Computed values

With r2SCAN, we obtain for N migration by the interstitial mechanism in Cu2O (Pn-3m) (path: the lowest for long-range travel, charge +1) (remark: a rival form or path lies close; the supercell may bias an open shell's anisotropy; not checked against measurements) a slope of the migration barrier with tensile biaxial strain in the (001) plane (minimum over orientations) of -16 meV/%, a slope of the migration barrier with tensile biaxial strain in the (001) plane (maximum over orientations) of 40 meV/%, a slope of the migration barrier with tensile strain under uniaxial stress along [110] (minimum over orientations) of -27 meV/% and a slope of the migration barrier with tensile strain under uniaxial stress along [110] (maximum over orientations) of 43 meV/%.
With PBEsol ΔSCF on r²SCAN+rVV10 geometries, we obtain for a C atom (bonded to H, O and 2 C) of intact adsorbed iPrOH on a-HfO2 (6.7 F/nm²) (at a coverage of 0.84/nm²) (remark: its lab check passed, but had no case like this; one small patch, and a learned potential made the glass; the surface is metastable, as it has a lower form; a bond of the surface opens) a core-level C 1s binding energy (from the vacuum level of the adsorbate-free surface, calibrated to one measured line) of 292.53 eV.
With r2SCAN, we obtain for a tungsten-on-hafnium substitution adjacent to a strontium-on-hafnium substitution in HfZrO4 (Pc, monoclinic) (ordered alloy, ground-state structure in each charge state) (remark: the supercell may bias an open shell's anisotropy; not checked against measurements) a slope of the formation energy with tensile biaxial strain in the (001) plane (charge -1, Fermi level at the valence band top) of -162 meV/% and a slope of the formation energy with tensile strain under uniaxial stress along [100] (charge -1, Fermi level at the valence band top) of -23 meV/%.
Calculations on lithium in an interstitial position adjacent to a gallium-on-silicon substitution in low quartz (SiO2) (charge +1, spin 1/2, about C1 symmetry, nucleus: Ga with 4 O at 1.74 to 1.93 Å and 1 Li at 2.63 Å, part of the defect, 1.93 Å from the atom with the most spin) with PBEsol on HSE06 geometries (remark: HSE06, which gave the structure, may spread the hole too far) yield a quadrupole coupling eQVzz/h of ⁶⁹Ga of -37.2 MHz and a net spin on the atom (in its Voronoi cell) of -0.004 electrons.
Calculations on an S atom (bonded to 4 W of the surface) of reacted SOCl2 (split into S (on W), O (on W) and 2 × Cl (on W)) on bare W(110) (coverage 0.88 per nm²) with PBEsol ΔSCF on r²SCAN+rVV10 geometries (remark: its lab check passed, but had no case like this; other products may be lower) yield a core-level S 2p3/2 binding energy (from the Fermi level, calibrated to one measured line) of 162.09 eV.
Calculations on the aqueous cleavage of the Ge-O bond of Ge(SiH3)3-OH (a cluster model of SiGe) by H3PO4 (3 further explicit waters, etchant at 1 mol/L, direct path with no adduct) with r²SCAN-D4/SMD//B3LYP-D4 (remark: this method missed its lab check) yield a Gibbs energy of the reactant complex relative to the separated reactants (25 °C) of 8.9 kJ/mol, a Gibbs energy of the transition state relative to the separated reactants (Ge-O forms, Ge-O breaks and 2 H transfers, 25 °C) of 46.8 kJ/mol and a Gibbs energy of the product complex relative to the separated reactants (25 °C) of -3.1 kJ/mol.
Calculations on solid C3H12BN (SMILES [BH3-][NH2+]CCC) (molecular crystal, SG P21/c, 4 f.u./primitive cell) with r²SCAN+rVV10//rev-vdW-DF2 (remark: the same calculation in rev-vdW-DF2 missed its lab check on differences between like compounds) yield a static sublimation energy (no vibrations) of 98.2 kJ/mol and a sublimation enthalpy at 298 K of 93.5 kJ/mol.
Calculations on a surface Si atom (bonded to 2 Si and 4 Ti, and to O of the adsorbate; 0.1 Å below the adsorbate-free surface's top heavy atom) beside reacted SO2 (split into 2 × O (on Si and Ti) and S (on Si and Ti)) on clean C54-TiSi2(001) (at a coverage of 0.64/nm²) with r²SCAN+rVV10 (remark: the thin slab distorts; the surface is metastable, as it has a lower form; other products may be lower) yield a shortest bond length Si-Si of 2.42 Å, a longest bond length Si-Si of 2.51 Å, a shortest bond length Si-Ti of 2.57 Å, a longest bond length Si-Ti of 3.11 Å and a bond length Si-O (to the adsorbate) of 1.78 Å.
With r2SCAN, we obtain for an oxygen self-interstitial adjacent to a gallium-on-aluminum substitution in corundum (Al2O3) (charge +1, C1 symmetry, atom: the defect's O, with 1 O and 1 Al as neighbours) a single-atom (Einstein) wavenumber (stiffest axis, with all other atoms held) of 823 cm-1, a single-atom (Einstein) wavenumber (middle axis, with all other atoms held) of 601 cm-1 and a single-atom (Einstein) wavenumber (softest axis, with all other atoms held) of 370 cm-1.
With PBEsol on r²SCAN geometries, we obtain for one impact of a neutral 5 eV H atom on unsupported monolayer graphene (θ = 0°, trajectory passing 1.10 Å from one outermost C and 1.11 Å from a second outermost C, substrate at 0 K, snapshot at the projectile's peak force) (remark: not checked against measurements; one trajectory, not a mean) a potential energy (relative to the slab at rest and the projectile far away) of 3.01 eV.
With HSE06 ΔSCF on r²SCAN geometries, we obtain for Al on Ge's site next to interstitial Li in diamond-cubic Ge (Fd-3m) (at the measured lattice, charge 0, atom: Li with 1 Al at 2.55 Å and 9 Ge at 2.55 to 2.87 Å, part of the defect) (remark: such values missed their lab check, which had only other elements; one k-point can split like atoms by about 0.3 eV) a core-level Li 1s binding-energy shift (relative to interstitial Li at charge +1) of -0.37 eV.
Calculations on the conversion of [TiO(OH)4]²⁻ and C9H7NO to [TiO(C9H6NO)(OH)3]²⁻ and H2O in the aqueous phase (ligand, in any protonation state: 8-hydroxyquinolinate) with PBE0-D3(BJ)/SMD//B3LYP-D4 with 12 explicit outer waters (remark: not checked against measurements, and ωB97M-V/SMD's mean absolute error on binding constants is 2.5 log units) yield a log10 of the equilibrium constant at 25 °C of 7.6.
With r2SCAN, we obtain for an O atom (bonded to 1 Ga and 3 Zn; 3.68 Å from the defect) at an O vacancy holding one H (charge +1; as H on metal; the missing O was bonded to 1 Ga and 3 Zn; nearest metals Ga at 1.7 Å, Zn at 2.0 Å, Zn at 2.3 Å, Zn at 2.4 Å and Zn at 3.4 Å) in amorphous Ga-Zn oxide (Ga:Zn = 1:5) (remark: not checked against measurements; a learned potential made the glass; without the cell's charged background, about 0.2 eV higher per unit of positive charge; with the core hole its sign may differ) an initial-state O 1s binding-energy shift (relative to its element's mean in the defect-free film) of 0.53 eV and an initial-state O 1s binding-energy shift (relative to the same atom without the defect) of 0.04 eV.
With PBEsol ΔSCF on r²SCAN+rVV10 geometries, we obtain for a surface N atom (bonded to 3 Al, and to Ti of the adsorbate; 0.1 Å above the adsorbate-free surface's top heavy atom) beside the adsorbed product of the step TiCl4 → TiCl3* + Cl* on clean (10-10)-oriented AlN surface (at a coverage of 1.08/nm²) (remark: its lab check passed, but had no case like this; the product may have lower forms) a core-level N 1s binding energy (from the vacuum level of the adsorbate-free surface, calibrated to one measured line) of 401.67 eV and a core-level N 1s binding-energy shift (relative to the substrate's own line) of 0.31 eV.
Calculations on a chromium-on-zinc substitution in B4 ZnO (total spin moment of 2 μB in the +2 charge state and 3 μB in the +1 charge state) with DD-r²SCAN (remark: such values missed their lab check) yield a relaxation energy (charge +2, from the geometry of charge +1) of 1.30 eV, a Huang Rhys factor (charge +2, from the geometry of charge +1) of 27, an effective phonon energy (charge +2, along the +2/+1 configuration coordinate) of 45 meV, a relaxation energy (charge +1, from the geometry of charge +2) of 1.39 eV, a Huang Rhys factor (charge +1, from the geometry of charge +2) of 31 and an effective phonon energy (charge +1, along the +2/+1 configuration coordinate) of 43 meV.
With RPBE//rev-vdW-DF2, we obtain for the reaction SiH3Cl* → SiH3* + Cl* on Si-terminated PtSi(011) (axes b < a < c) precovered with 3.8 CH3 per nm² (lateral cell area: 1.58 nm²) (remark: the reactant is unbound in this method, so this means little) an activation barrier from the adsorbed reactant of 0.85 eV.
Calculations on one triplet O2 molecule in Y2O3 in the amorphous state (at one cell's bottleneck, in a ring of 4 Y and 4 O atoms, centred 1.74 Å from the nearest atom of the undisturbed glass, closest contact O to O 2.08 Å) with r²SCAN+rVV10 (remark: not checked against measurements; a learned potential made the glass; the search can miss sites where the gas takes an electron or reacts; for the intact gas, which may also react with the glass; the gas is partly an ion, which semilocal DFT favours; some of the gas's spin passes to the glass; the barrier is only a lower bound for its path) yield a barrier to permeation (highest point of the easiest path through the glass, relative to the free gas) of 1.47 eV, a barrier to diffusion (highest point of the easiest path through the glass, relative to the lowest site) of 1.55 eV and a zero-point correction to the barrier to permeation of 0.04 eV.
Calculations on PH3 on GaN(0001) with H bonded to the outermost Ga layer, one free Ga site per four (0.95 intact molecules per nm²) with r²SCAN+rVV10 (remark: the slab has an unscreened polarization field) yield a deformation energy of the surface of 0.29 eV, a deformation energy of the adsorbate of 0.17 eV, an interaction energy of the deformed adsorbate and surface of -1.80 eV, a nonlocal dispersion term of the adsorption energy of -0.22 eV, a zero-point energy change on adsorption of 0.09 eV and a highest harmonic wavenumber of the adsorbate of 2504 cm-1.
With LAK on r²SCAN geometries, we obtain for 4H-SiC (P63mc) with a substitutional Pb concentration of 3.0×10²¹/cm³ (6.25% of Si lattice sites) (neutral dopant in a periodic supercell, hexagonal site with 4 C neighbors, undoped r2SCAN lattice parameters, 3m site symmetry, without SOC) (remark: not checked against measurements; another form is close in energy, and other methods may prefer it) a number of free carriers per dopant in the host's bands of 0.00.
Calculations on a silicon-on-boron substitution in h-BN (at the measured lattice, charge 0, spin 1/2, about C3v symmetry, nucleus: B with 3 N at 1.44 to 1.45 Å, 4.4 Å from the atom with the most spin, mean of 3 alike) with HSE06 (remark: in a test radical the isotropic part was over 25% off the all-electron value) yield an isotropic ¹¹B hyperfine coupling a of 0.15 MHz and an axial ¹¹B hyperfine coupling b (A∥ = a + 2b) of 0.22 MHz.
Calculations on V_O near the SiO2/relaxed Si0.25Ge0.75(001) interface (in a-SiO2, 4.0 Å from interface 1, site bonded to 2 Si, EF at the Si0.25Ge0.75 VBM, referenced to molecular O2) with r2SCAN (remark: one site in one model; not checked against measurements) yield a formation energy (charge +1) of 8.52 eV and a formation energy (charge 0) of 5.60 eV.
With r²SCAN+rVV10//rev-vdW-DF2, we obtain for SiH3Cl adsorbed on Si-terminated NiSi2(111) precovered with 1.7 PF3 per nm² (1.15 nm² cell) (remark: the same calculation in rev-vdW-DF2 missed its lab check on clean surfaces) an adsorption energy (negative if bound) of -0.30 eV and a change in adsorption energy from the clean surface (positive if weaker) of 0.00 eV.
With binary-encounter-Bethe (BEB) theory on G0W0 levels//ωB97X-D3(BJ), we obtain for gaseous Cr(CO)4(SMe2) (name: tetracarbonyl(dimethyl sulfide)chromium) (remark: not checked against measurements) a peak total electron-impact ionization cross section of 27.0 Å² and an electron energy at the peak of the ionization cross section of 84 eV.
Calculations on the gas-phase dissociation SiMe3(hfac)⁺ (in loosely held pieces) → SiMe2(hfac) + CH3⁺ (hfac: hexafluoroacetylacetonato) with ωB97M-V//ωB97X-D3(BJ) (remark: not checked against measurements) yield a dissociation energy at 0 K of 2.77 eV.
Calculations on CH3OH adsorbed on the (211) face of iridium after preadsorption of 1.6 C5H4CH3 groups per nm² (lateral cell area: 1.82 nm²) with r²SCAN+rVV10//rev-vdW-DF2 (remark: the same calculation in rev-vdW-DF2 missed its lab check on clean surfaces) yield an adsorption energy (negative if bound) of -0.97 eV.
Calculations on an O atom (bonded to 2 In and 1 Ga; 3.03 Å from the defect) at interstitial H (charge +1; as a hydroxyl; nearest metals Ga at 2.5 Å, In at 2.6 Å, In at 2.6 Å, In at 2.8 Å and Zn at 3.2 Å) in amorphous indium gallium zinc oxide with an atomic ratio of In:Ga:Zn = 2:3:1 with HSE06 on r²SCAN geometries (remark: such values missed their lab check; a learned potential made the glass; includes a lasting rearrangement of the glass) yield a quadrupole coupling C_Q of ¹⁷O of 4.29 MHz.
With HSE06, we obtain for lithium in an interstitial position in orthorhombic PbZrO3 (remark: this charge state isn't settled) a distance from the Li atom to its nearest neighbour, O (charge -1) of 1.97 Å.
With r²SCAN+rVV10//rev-vdW-DF2, we obtain for the reaction 4 Ti(CH3)Cl3(g) + NH3(g) → TiN(s) + 3 TiCl4(g) + CH3(g) + 3 CH4(g) (remark: this method missed its lab check, putting depositions too far uphill) an electronic reaction energy of -3.24 eV, a reaction free energy with each gas at 1 bar (200 °C) of -3.95 eV, a reaction free energy with each gas at 1 bar (300 °C) of -4.08 eV and a reaction free energy with each gas at 1 bar (400 °C) of -4.20 eV.
With LAK on r²SCAN geometries, we obtain for an O atom (bonded to 3 Ga; 2.79 Å from the defect) at an O vacancy holding two H (charge 0; as two H on metals; the missing O was bonded to 3 Ga; nearest metals Ga at 1.9 Å, Ga at 2.1 Å, Ga at 2.6 Å, Ga at 3.0 Å and Ga at 3.4 Å) in amorphous Ga-Zn-O with Ga:Zn = 5:1 (remark: such values missed their lab check; a learned potential made the glass) a quadrupole coupling C_Q of ¹⁷O of 4.39 MHz.
Calculations on the ligand transfer O* + POCl3 → O-POCl2* + Cl*, which hands Cl to a top Mg atom (originally bonded to 5 O) on (100)-oriented MgO with a clean surface (A = 1.41 nm² per surface cell) with HSE06-D3(BJ)//r²SCAN+rVV10 (remark: not checked against measurements; a surface atom is also pulled from its site) yield an adsorption energy before reaction (negative if bound) of -1.65 eV.
Calculations on C_O point defect close to the interface of amorphous Al2O3 on amorphous InGaZn4O7 (a-InGaZn4O7 side of interface 1, d = 1.9 Å) with TASK (remark: one site in one model; shallow levels aren't counted; includes a wider rearrangement of the stack) yield a stable charge with the Fermi level at the VBM of amorphous InGaZn4O7 of 6 e and a stable charge with the Fermi level at the CBM of amorphous InGaZn4O7 of -2 e.
Calculations on boron on Si sites in the tetragonal WSi2(110) / Ta-terminated WC-type TaN(0001) coincidence interface (1 solute per 0.71 nm², 4:9 surface unit cell match, twist angle 0.2°, TaN strain 3.1% and 2.3%) with r2SCAN (remark: not checked against measurements; an idealized interface, with no sites tried inside the TaN; the host has moments that may be an artifact; the conductor would break within itself first) yield a free-surface segregation energy from a substitutional site in bulk WSi2 (negative if bound) (solute on the TaN fracture surface) of -0.61 eV.